Simulation summary

formula & space group & system & theory & result & experimental value \\
\hline
chalcopyrite GaAgTe$_2$ & - & - & DD-RSH-CAM & bandgap calculated with the DD-RSH-CAM functional 1.52 eV & band gap = 1.32 eV (chalcopyrite, 298 K, direct) \\
SbF$_5$(100) & C2/c, monoclinic & - & r2SCAN+rVV10 & E$_{surf}$ 0.1 J/m^2 & - \\
KLaSiC$_4$N$_8$ & P2$_1$2$_1$2, orthorhombic & - & HSE06 hybrid DFT & calculated direct band gap 5.28 eV; calculated electronic band gap E$_g$ with SOC included 5.23 eV & - \\
BiSc$_4$S$_2$ & Pnma, orthorhombic & - & r2SCAN+rVV10 & average volume per atom 21 Å³ per atom & - \\
Ni$_5$Ge$_3$ & C2/c, monoclinic & - & r2SCAN meta-GGA & enthalpy of formation -0.3 eV per atom & - \\
Mo$_5$As$_4$ & I4/m, tetragonal & - & r2SCAN meta-GGA & volumetric mass density 8.49 g/cc; E$_{compound}$ − E$_{competing}$ phases -74 meV/atom; E$_{coh}$ 4.72 eV per atom; N(E$_F$) 0.41 per eV per atom & - \\
NbZrO$_4$F & P222$_1$, orthorhombic & - & HSE06 hybrid DFT & calculated direct band gap 4.74 eV; calculated electronic band gap E$_g$ with SOC included 4.69 eV & - \\
CuLaSrSe$_3$ & Pnma, orthorhombic & - & HSE06 hybrid DFT & calculated direct band gap 1.96 eV & - \\
CeCo2As2 & I4/mmm & - & r2SCAN meta-GGA & calculated bandgap energy 0.0 eV & - \\
WTaAgO$_6$ & Ima2, orthorhombic & - & r2SCAN+rVV10 & net spin moment 0.0 μB per atom & - \\
Ru$_2$Ba$_3$O$_9$ & R-3m, rhombohedral & - & r2SCAN meta-GGA & average volume per atom 14 Å³ per atom & - \\
As$_3$Te$_4$ & R-3m, rhombohedral & - & r2SCAN+D4 & net spin moment 0.0 μB per atom & - \\
AuLa$_3$N & Pnma, orthorhombic & - & r2SCAN meta-GGA & volumetric mass density 8.11 g/cc; E$_{compound}$ − E$_{competing}$ phases -34 meV/atom; E$_{coh}$ 5.03 eV per atom; N(E$_F$) 0.56 per eV per atom & - \\
La$_4$TeS$_3$ & P6$_3$/mmc, hexagonal & - & r2SCAN meta-GGA & shear modulus μ 39 GPa; elastic modulus 100 GPa & - \\
NbInBi$_2$O$_7$ & Pmna, orthorhombic & - & HSE06 hybrid DFT & calculated bandgap energy 3.1 eV & NbInBi2O7 (Fd-3m): optical gap = 2.7 eV (powder, diffuse reflectance) \\
LaPd3O4 & Pm-3n & - & r2SCAN meta-GGA & average volume per atom 13 Å³ per atom & - \\
BiAlCdTe(010) & Pmn2$_1$, orthorhombic & - & r2SCAN meta-GGA & ionization energy 4.8 eV & - \\
CoMgO$_2$ & P2$_1$/m, monoclinic & - & r2SCAN+U+rVV10 & enthalpy of formation -2.1 eV per atom & - \\
β-Ga$_2$O$_3$(100) & - & - & the study of adsorption in HSE06 (starting from r2SCAN's structures) & OH adsorption energy (HSE06) 2.49 eV & - \\
Ti$_3$Hf$_2$N$_4$ & P-3m1, trigonal & - & r2SCAN meta-GGA & shear modulus μ 143 GPa; elastic modulus 358 GPa & - \\
Cd$_5$HgO$_6$ & C2/m, monoclinic & Si$_\text{i}$ defect & r2SCAN meta-GGA & Si binding energy (one added atom) 2.01 eV; ΔV on adding one Si atom 55.6 Å3; ΔM$_{tot}$ of the cell on adding one Si atom 0.00 μB & - \\
Zr$_4$SiAs & Pmc2$_1$, orthorhombic & - & r2SCAN meta-GGA & average volume per atom 20 Å³ per atom & - \\
CuC6O2NH4 & Fdd2 & - & r2SCAN+rVV10 & volumetric mass density 2.13 g/cc; E$_{compound}$ − E$_{competing}$ phases 247 meV/atom; E$_{coh}$ 5.26 eV per atom & - \\
BiOS & Cmce, orthorhombic & - & optB86b-vdW & volumetric mass density 7.75 g/cc & - \\